{"formula": "am-HfO2 with a surface F concentration of 6.7 at./nm²", "case": "surface Hf atom (bonded to 3 O and 4 F, and to O of the adsorbate; 2.7 Å below the adsorbate-free surface's top heavy atom) beside intact adsorbed N2O, adsorption density 0.84 nm⁻²", "xc": "r²SCAN on r²SCAN+rVV10 geometries", "remark": "one small patch, and a learned potential made the glass; the surface is metastable, as it has a lower form", "Bader charge on Hf in the ground state [e]": 2.70, "Bader charge of Hf with the core hole (hole charge included) [e]": 2.87}